First-principles data

crystal	symmetry	system	functional	remark	result
GaAl	C2/m	(001) biaxial strain, ε = +2%	DFT-LDA	doubtful: the k-mesh, or the interpolation on it, may be too coarse	density of states within about 0.2 eV of the Fermi level 0.375 states/eV per atom
Ni₃Al₅	P4/mmm	(001) biaxial strain, ε = +2%	DFT-LDA	doubtful: the k-mesh, or the interpolation on it, may be too coarse	density of states within about 0.2 eV of the Fermi level 0.292 states/eV per atom
SbAgSn₂Al₂	P6̄m2	under 6 GPa	GGA-PBE	doubtful	density of states within about 0.2 eV of the Fermi level 0.340 states/eV per atom
HgPbSTe	P3m1	-	GGA-PBEsol	-	density of states within about 0.2 eV of the Fermi level 0.049 states/eV per atom
ZrSnS3Se	P3m1	-	PW91	doubtful	density of states within about 0.2 eV of the Fermi level 0.168 states/eV per atom
α-tin	Fd3̄m	-	GGA-PBE	doubtful	density of states within about 0.2 eV of the Fermi level 0.083 states/eV per atom
BiNi	P6₃/mmc	cell parameters taken from BiPd	WC	-	density of states within about 0.2 eV of the Fermi level 0.760 states/eV per atom; mean Fermi velocity 5.341 10⁵ m/s; largest spin moment on one atom 0.000 μB
PbGeCTe	-	ultrathin sheet, under an in-plane biaxial strain of +2%	GGA-PBE	-	density of states within about 0.2 eV of the Fermi level 0.241 states/eV per atom; mean in-plane stress, positive in tension 4.050 N/m
HfWO5	Pm	-3% biaxial strain in the (010) plane	GGA-PBEsol	doubtful	density of states within about 0.2 eV of the Fermi level 0.058 states/eV per atom
Mn₃FeSi₄	R3	-	SCAN	-	density of states within about 0.2 eV of the Fermi level 0.341 states/eV per atom; spin polarisation near the Fermi level -62.49 %; largest spin moment on one atom 2.079 μB
AgRhPtBi	F-43m	-	RPBE	-	density of states within about 0.2 eV of the Fermi level 0.777 states/eV per atom; mean Fermi velocity 3.657 10⁵ m/s
LaTiFe4Si4	C2/m	-1.5% uniaxial strain along [010]	BLYP	-	density of states within about 0.2 eV of the Fermi level 0.951 states/eV per atom; spin polarisation near the Fermi level -20.42 %
Fe₃Co₂Pt	P3̄m1	+3.38% shear deformation between [112̄0] and [0001]	GGA-PBE	-	density of states within about 0.2 eV of the Fermi level 0.985 states/eV per atom; spin polarisation near the Fermi level -72.21 %; largest spin moment on one atom 2.797 μB
FePtPd₂Ni₄	Pmm2	(010) biaxial strain, ε = -0.5%	GGA-PBEsol	-	density of states within about 0.2 eV of the Fermi level 1.122 states/eV per atom; spin polarisation near the Fermi level -52.63 %; largest spin moment on one atom 2.900 μB; energy relative to the unstrained cell 0.523 meV/atom; mean in-plane stress, positive in tension -1.372 GPa
Na2InPb	F-43m	-	DFT-LDA	-	density of states within about 0.2 eV of the Fermi level 0.625 states/eV per atom; mean Fermi velocity 6.500 10⁵ m/s
AuSn₂Sb₂	Aea2	(001) biaxial strain, ε = -1%	optB88-vdW	doubtful	density of states within about 0.2 eV of the Fermi level 0.490 states/eV per atom
WC-type molybdenum phosphide	-	(0001) biaxial strain, ε = -2.4%	revPBE+SOC	-	density of states within about 0.2 eV of the Fermi level 0.359 states/eV per atom; mean Fermi velocity 6.633 10⁵ m/s
NbZr₂O₆	I4/mmm	-	SCAN	-	density of states within about 0.2 eV of the Fermi level 0.522 states/eV per atom
Pt₃In₅Al	P3m1	-	GGA-PBE	-	density of states within about 0.2 eV of the Fermi level 0.372 states/eV per atom
alpha-tin monoxide	-	-	r2SCAN+rVV10	-	density of states within about 0.2 eV of the Fermi level 0.028 states/eV per atom
MnFe₂	Fmmm	(010) biaxial strain, ε = -1.6%	GGA-PBE	-	density of states within about 0.2 eV of the Fermi level 1.123 states/eV per atom; mean Fermi velocity 3.113 10⁵ m/s; spin polarisation near the Fermi level 46.27 %; largest spin moment on one atom 2.105 μB; energy relative to the unstrained cell 7.517 meV/atom; mean in-plane stress, positive in tension -6.975 GPa
TaWN₂	Pmm2	(100) biaxial strain, ε = -3%	DFT-LDA	-	density of states within about 0.2 eV of the Fermi level 0.397 states/eV per atom; mean Fermi velocity 5.514 10⁵ m/s
InLiO	P4/mmm	(001) biaxial strain, ε = +1%	DFT-LDA	-	density of states within about 0.2 eV of the Fermi level 0.153 states/eV per atom; energy relative to the unstrained cell 1.404 meV/atom; mean in-plane stress, positive in tension 1.688 GPa
SrAgNiAs₂	I4̄m2	-	GGA-PBEsol	-	density of states within about 0.2 eV of the Fermi level 0.369 states/eV per atom